DFT results

Calculations on SnPtS<sub>4</sub> in P3m1, trigonal with DFT-r2SCAN yield an electron band mass of 0.53 m0. Calculations on KAgGeS3 in P21 with r²SCAN+D3(BJ) yield an electron band mass of 0.45 m0. Experimentally, unstrained TiO2 (anatase, I41/amd) has an electron mass of 1 m_e (smallest effective mass, slightly oxygen-deficient). With DFT (LDA), we obtain for TiO<sub>2</sub> in P6<sub>4</sub>22, hexagonal (-2% (0001) biaxial strain) an electron band mass of 1.12 m0. With DFT-PBEsol, we obtain for LaYAl<sub>2</sub>O<sub>6</sub> in I-42m, tetragonal (+2% (100) biaxial strain) an electron band mass of 0.65 m0. With DFT-PBE, we obtain for ilmenite-type ZnSnO<sub>3</sub> in R-3, rhombohedral an electron band mass of 0.18 m0. Calculations on w-AlN (+1% axial strain in the [11-20] direction) with DFT-r2SCAN yield an electron band mass of 0.31 m0. With PBE+D3(BJ), we obtain for Ga4TeSe2S in R3m (+1.2% biaxial strain in the (0001) plane) an electron band mass of 0.10 m0. Calculations on grattarolaite (Fe<sub>3</sub>PO<sub>7</sub>) with LDA+U (remark: not the ground state; doubtful) yield an electron band mass of 2.52 m0. With DFT-r2SCAN, we obtain for HfSiO<sub>4</sub> in Pmmm, orthorhombic (pressure: 5 GPa) an electron band mass of 0.65 m0. Calculations on CdSnO<sub>3</sub> in Cm, monoclinic (+1% (100) biaxial strain) with DFT-PBE yield an electron band mass of 0.10 m0. With LAK, we obtain for beta-Ge3N4 in P63/m an electron band mass of 0.26 m0. With SCAN, we obtain for ordered Hf<sub>0.5</sub>Zr<sub>0.5</sub>O<sub>2</sub> in R-3m, rhombohedral (pressure: 4.5 GPa) an electron band mass of 0.91 m0. With DFT-r2SCAN, we obtain for ordered Ga<sub>0.5</sub>Al<sub>0.5</sub>Sb<sub>0.75</sub>As<sub>0.25</sub> in Cm, monoclinic an electron band mass of 0.10 m0. Calculations on ordered Ca<sub>0.5</sub>Sr<sub>0.5</sub>TiO<sub>3</sub> in P4mm, tetragonal with GLLB-SC (remark: doubtful) yield an electron band mass of 0.85 m0. Calculations on PbZnSe<sub>2</sub> in P3m1, trigonal (pressure: 2 GPa) with DFT-r2SCAN yield an electron band mass of 0.36 m0. With DFT-PBEsol, we obtain for BaAl<sub>2</sub>TiO<sub>6</sub> in I-42m, tetragonal an electron band mass of 1.41 m0. Calculations on Ca<sub>2</sub>OF<sub>2</sub> in Cmmm, orthorhombic (pressure: 1.5 GPa) with GLLB-SC yield an electron band mass of 0.67 m0. Calculations on ordered Sc<sub>0.5</sub>In<sub>0.5</sub>N in R-3m, rhombohedral with WC yield an electron band mass of 0.66 m0. Calculations on MgAlLuO<sub>4</sub> in I4mm, tetragonal with DFT-PBEsol yield an electron band mass of 0.27 m0. With DFT-PBE, we obtain for Sc<sub>5</sub>InN<sub>6</sub> in C2/m, monoclinic (+0.8% (001) biaxial strain) an electron band mass of 0.45 m0. With PW91, we obtain for a 2D form of InS (biaxial in-plane strain ε = -0.5%) an electron band mass of 0.42 m0. Calculations on LiCdP in F-43m, cubic (cell parameters taken from LiZnP) with PBE+D3 yield an electron band mass of 0.30 m0. With revPBE+D3(BJ), we obtain for zinc-blende BSb an electron band mass of 0.30 m0. With PBE+D3, we obtain for Sr<sub>3</sub>AsCl<sub>3</sub> in Pm-3m, cubic an electron band mass of 0.41 m0.